DFT results

Compound	Space group	Case	Method	Result
TaNbS$_2$Te$_2$	P-6m2	+3% biaxial strain in the (0001) plane	r2SCAN+rVV10	density of states within about 0.2 eV of the Fermi energy 0.826 states/eV per atom
CuFeP	P-62m	-	DFT-PBE	density of states within about 0.2 eV of the Fermi energy 0.514 states/eV per atom; spin polarization near E$_F$ 7.07 %; largest local spin magnetic moment μ$_{spin}$ 1.931 Bohr magnetons
SnGe	Imm2	+3.6% uniaxial strain along [010], other dimensions held	DFT (r2SCAN)	density of states within about 0.2 eV of the Fermi energy 0.071 states/eV per atom; strain-induced change in total energy 10.63 meV atom⁻¹; uniaxial stress (tension positive) 3.306 GPa
B2 RuAl	Pm-3m	+1% biaxial strain in the (111) plane	rev-vdW-DF2	density of states within about 0.2 eV of the Fermi energy 0.817 states/eV per atom; Fermi-surface average of v$_F$ 5.431 10⁵ m/s; strain-induced change in total energy 3.450 meV atom⁻¹; mean in-plane stress σ$_∥$ (positive = tensile) 3.968 GPa
CrAu7	Fm-3m	-	DFT (r2SCAN)	density of states within about 0.2 eV of the Fermi energy 0.273 states/eV per atom; spin polarization near E$_F$ -24.30 %; largest local spin magnetic moment μ$_{spin}$ 3.883 Bohr magnetons
Sn$_2$Ge$_5$Si	R3m	-3% biaxial strain in the (0001) plane	DFT (LDA)	density of states within about 0.2 eV of the Fermi energy 0.210 states/eV per atom
Be$_3$Mn	Pm-3m	-	DFT (LDA)	density of states within about 0.2 eV of the Fermi energy 0.549 states/eV per atom; Fermi-surface average of v$_F$ 2.703 10⁵ m/s; spin polarization near E$_F$ 61.46 %; largest local spin magnetic moment μ$_{spin}$ 0.750 Bohr magnetons
La$_6$CdInC$_2$	P4/mmm	+2.4% biaxial strain in the (110) plane	LAK	density of states within about 0.2 eV of the Fermi energy 0.792 states/eV per atom
Sr$_2$Pd$_2$In	C2/c	+3% biaxial strain in the (100) plane	DFT (r2SCAN)	density of states within about 0.2 eV of the Fermi energy 0.408 states/eV per atom; strain-induced change in total energy 11.23 meV atom⁻¹; mean in-plane stress σ$_∥$ (positive = tensile) 2.290 GPa
Ag2CuPb	Pmn21	-	DFT-PBEsol	density of states within about 0.2 eV of the Fermi energy 0.275 states/eV per atom
HfC	P6$_3$/mmc	-	DFT (r2SCAN)	density of states within about 0.2 eV of the Fermi energy 0.075 states/eV per atom
La$_2$Au$_2$SnAs	P-6m2	-1% biaxial strain in the (0001) plane	DFT-PBE	density of states within about 0.2 eV of the Fermi energy 0.886 states/eV per atom; strain-induced change in total energy 2.043 meV atom⁻¹; mean in-plane stress σ$_∥$ (positive = tensile) -1.179 GPa
Ba$_2$Sb	I4/mmm	-	DFT-PBEsol	density of states within about 0.2 eV of the Fermi energy 0.613 states/eV per atom
Ti$_2$NBr	Pmm2	+0.75% biaxial strain in the (001) plane	DFT-PBE	density of states within about 0.2 eV of the Fermi energy 0.575 states/eV per atom; Fermi-surface average of v$_F$ 2.178 10⁵ m/s; strain-induced change in total energy 1.340 meV atom⁻¹; mean in-plane stress σ$_∥$ (positive = tensile) 2.157 GPa
NbTe$_2$	-	sheet	DFT (r2SCAN)	density of states within about 0.2 eV of the Fermi energy 0.971 states/eV per atom; mean 2D Young's modulus 63.85 N/m
orthorhombic NiGe	Pnma	-	DFT (LDA)	density of states within about 0.2 eV of the Fermi energy 0.302 states/eV per atom